Simulation summary

sapphire (Al$_2$O$_3$), Hf–Hf defect pair (Hf$_{\mathrm{Al}}$–Hf$_{\mathrm{Al}}$), charge +1, spin 1/2, about D3 symmetry, nucleus: O with 2 Al at 1.87 Å and 2 Hf at 2.15 Å, 2.15 Å from the atom with the most spin, mean of 3 alike / hybrid DFT (HSE06) / atomic p spin population ρ$_p$ (PAW sphere): 0.016 electrons
wurtzite GaN, B–In defect pair (B$_{\mathrm{Ga}}$–In$_{\mathrm{Ga}}$), charge +1, spin 1/2, about C1 symmetry, nucleus: N with 4 Ga at 1.95 Å, 2.98 Å from the atom with the most spin / hybrid DFT (HSE06) / atomic p spin population ρ$_p$ (PAW sphere): 0.032 electrons
monoclinic ZrO$_2$ [P2$_1$/c, #14], Hf–Mg defect pair (Hf$_{\mathrm{Zr}}$–Mg$_{\mathrm{Zr}}$), charge -1, spin 1/2, about C1 symmetry, nucleus: O with 2 Zr at 1.99 to 2.02 Å and 1 Mg at 2.14 Å, 2.77 Å from the atom with the most spin / hybrid DFT (HSE06) (remark: this charge is never the stable one) / atomic p spin population ρ$_p$ (PAW sphere): 0.020 electrons
InGaZnO$_4$ [P2/m, #10], N–W defect pair (N$_{\mathrm{O}}$–W$_{\mathrm{In}}$), Ga and Zn ordered in rows, charge +1, spin 1/2, on the In site with 6 O at a mean 2.19 Å and the O site with 1 Ga and 3 In at a mean 2.15 Å, about Cs symmetry, nucleus: N with 1 W at 1.80 Å, 1 Ga at 2.04 Å and 2 In at 2.37 Å, part of the defect, 1.8 Å from the atom with the most spin / hybrid DFT (HSE06) (remark: sensitive to the k-mesh) / atomic p spin population ρ$_p$ (PAW sphere): -0.039 electrons
BN [F$\bar{4}$3m, #216], C–O defect pair (C$_{\mathrm{N}}$–O$_{\mathrm{N}}$), charge +1, spin 1/2, about C1 symmetry, nucleus: N with 4 B at 1.54 to 1.59 Å, 2.6 Å from the atom with the most spin / hybrid DFT (HSE06) / atomic p spin population ρ$_p$ (PAW sphere): 0.042 electrons
cubic Y$_2$O$_3$, Hf–H defect pair (Hf$_{\mathrm{Y}}$–H$_{\mathrm{i}}$), charge +1, spin 1/2, on the Y site with 6 O at a mean 2.28 Å, about C1 symmetry, nucleus: O with 4 Y at 2.26 to 2.33 Å and 1 H at 2.48 Å, 2.48 Å from the atom with the most spin / hybrid DFT (HSE06) (remark: this charge is never the stable one) / atomic p spin population ρ$_p$ (PAW sphere): 0.049 electrons
rutile SnO$_2$, N–Zn defect pair (N$_{\mathrm{O}}$–Zn$_{\mathrm{Sn}}$), charge +2, spin 1/2, about C1 symmetry, nucleus: N with 2 O at 1.35 to 1.36 Å and 1 Zn at 2.17 Å, part of the defect and with the most spin / hybrid DFT (HSE06) / atomic p spin population ρ$_p$ (PAW sphere): 0.460 electrons
Si$_2$N$_2$O [Cmc2$_1$, #36], vanadium replacing Si, charge -1, spin 1, about C1 symmetry, nucleus: O with 1 Si at 1.59 Å and 1 V at 1.81 Å, 1.81 Å from the atom with the most spin / hybrid DFT (HSE06) / atomic p spin population ρ$_p$ (PAW sphere): -0.003 electrons
monoclinic Ga$_2$O$_3$, Ag replacing Ga (Ag$_{\mathrm{Ga}}$), charge -1, spin 1/2, on the Ga site with 6 O at a mean 2.00 Å, about C1 symmetry, nucleus: O with 3 Ga at 1.85 to 2.07 Å and 1 Ag at 2.14 Å, 2.14 Å from the atom with the most spin / hybrid DFT (HSE06) / atomic p spin population ρ$_p$ (PAW sphere): 0.108 electrons
α-quartz SiO$_2$ [P3$_2$21, #154], Al–S defect pair (Al$_{\mathrm{Si}}$–S$_{\mathrm{O}}$), charge 0, spin 1/2, about C1 symmetry, nucleus: O with 1 Si at 1.59 Å and 1 Al at 1.71 Å, 2.85 Å from the atom with the most spin / hybrid DFT (HSE06) / atomic p spin population ρ$_p$ (PAW sphere): 0.036 electrons
ordered Hf$_{0.5}$Zr$_{0.5}$O$_2$ [Pc, #7], Fe replacing Hf (Fe$_{\mathrm{Hf}}$), polar orthorhombic phase, Hf and Zr in alternate (001) planes, charge +1, spin 5/2, about C1 symmetry, nucleus: O with 1 Fe at 2.07 Å, 1 Hf at 2.09 Å and 2 Zr at 2.11 to 2.25 Å, 2.07 Å from the atom with the most spin / hybrid DFT (HSE06) (remark: a lower, rearranged state exists) / atomic p spin population ρ$_p$ (PAW sphere): 0.109 electrons
rutile GeO$_2$ [P4$_2$/mnm, #136], As–As defect pair (As$_{\mathrm{Ge}}$–As$_{\mathrm{Ge}}$), charge +1, spin 1/2, about C2v symmetry, nucleus: O with 2 As at 1.81 to 2.01 Å and 1 Ge at 1.95 Å, 2.01 Å from the atom with the most spin, mean of 2 alike / hybrid DFT (HSE06) (remark: this charge is never the stable one) / atomic p spin population ρ$_p$ (PAW sphere): 0.069 electrons